First-principles data

According to HSE06, CoIn6 in P4/mmm (-1% uniaxial strain along [100]) has a mean density of states in a window of roughly ±0.2 eV centred on E_F of 0.487 states/eV per atom, a strain-induced change in total energy of 0.555 meV/atom and a σ (uniaxial, tension positive) of -0.743 GPa.